formula, space group, method, result
Pu2ThCa3N6, C2/m, r²SCAN, plutonium site moment 3.73 μB
Sn6ScPu, P4/mmm, r²SCAN, ⟨q_Bader⟩(Pu) 1.12 e; ⟨q_Bader⟩(Sc) 1.45 e; ⟨q_Bader⟩(Sn) -0.43 e
Ca2InN, Cmcm, r²SCAN, 3d-projected local density of states at the Fermi level per eV per calcium atom 0.13; 5s-projected local density of states at the Fermi level per eV per indium atom 0.034; 5p-projected local density of states at the Fermi level per eV per indium atom 0.64; 2p-projected local density of states at the Fermi level per eV per nitrogen atom 0.13
UPtBa2S6, I4/m, r2SCAN+rVV10, energy separation between the two highest valence bands 0.08 eV
V2MnMgO6, Cm, r2SCAN+U, max. atomic-sphere spin moment m_s 3.97 μB
Fe3LaCa2O8, Pmc21, r2SCAN+U, nearest-neighbour bond length d(Fe–O) 1.85 angstrom; nearest-neighbour bond length d(Ca–O) 2.30 angstrom; nearest-neighbour bond length d(La–O) 2.43 angstrom
AlFeMn, I4mm, r²SCAN, μ_0M 1.69 T; spin polarization at E_F -67 %
PaLaSr2S6, R3, r2SCAN with spin–orbit coupling, r²SCAN energy gap with spin-orbit interaction 2.17 eV
Ga6ZnBa, P4/mmm, r²SCAN, "plasma frequency 5.24 eV; square root of the mean-square Fermi velocity 9.51 ×10⁵ m/s; ρ_0λ product 18.1 ×10⁻¹⁶ Ω m²; lowest free-carrier plasma energy 3.55 eV; ω_p,max 5.91 eV; resistivity–mean free path product along the best axis 15.0 ×10⁻¹⁶ Ω m²"
ZrMnSe3, P21/m, r2SCAN+rVV10, magnetic moment 0.00 μ_B/atom
Bi2PdSr4Sb2, C2/m, r2SCAN+rVV10, average volume per atom 32.8 Å^3/atom
Ga3Ir4TaY2, P-4m2, r²SCAN, "CIELAB lightness L* 74; CIELAB a* 3; b* (CIELAB color) -3; CIE 1976 a,b chroma 4"
La4NiSb, P21/m, r²SCAN, calculated band gap with SOC 0.00 eV
In3PtRh2Mg3, P-62m, r²SCAN, "CIELAB lightness L* 75; CIELAB a* 2; b* (CIELAB color) 5; CIE 1976 a,b chroma 5"
InLa6Sb, P4/mmm, r²SCAN, μ_0M 0.049 T; spin polarization at E_F -1 %
BaIrF6, R-3m, r²SCAN, heat of formation -2.72 eV per atom
ScNiPdZn, F-43m, r²SCAN, "ε″ (interband, 0.5 eV) 28; ε″ (interband, 0.75 eV) 16; ε″ (interband, 1 eV) 21; ε″ (interband, 1.25 eV) 14; ε″ (interband, 1.5 eV) 11; ε″ (interband, 2 eV) 11"
LiSr2NTe, P4/mmm, r²SCAN, hole effective mass in the ab plane 0.57 m0; c-axis hole effective mass 20 m0
MoSn2KF8, P-1, r2SCAN+U shifted to the HSE06 gap, lowest photon energy with direct absorption coefficient α_dir ≥ 1 μm⁻¹ 3.66 eV; calculated offset of the absorption onset above the band gap 0.26 eV; lowest photon energy with direct absorption coefficient α_dir ≥ 10 μm⁻¹ 3.70 eV; absorption coefficient at 589 nm from direct transitions 0.00 per μm; theoretical maximum power conversion efficiency of a 0.5 μm thick solar cell from direct absorption 0.6 %
ZnPtRh, Cm, r²SCAN, "CIELAB lightness L* 85; CIELAB a* 0.00; b* (CIELAB color) 5; CIE 1976 a,b chroma 5"
V5RbS8, Cm, r²SCAN, electron effective mass 2.10 m0
Cs2Ni2RhS4, Fmmm, HSE, calculated E_g 1.37 eV
AlSrSbO5, C2/c, r²SCAN, hole mass 17° off the a-axis 1.3 m0; hole mass 17° off the ab-plane normal 4.0 m0; hole effective mass along b 16 m0
Sc2FeCuC, P4/mmm, r²SCAN, "ε″ (interband, 0.5 eV) 55; ε″ (interband, 0.75 eV) 35; ε″ (interband, 1 eV) 19; ε″ (interband, 1.25 eV) 15; ε″ (interband, 1.5 eV) 14; ε″ (interband, 2 eV) 13"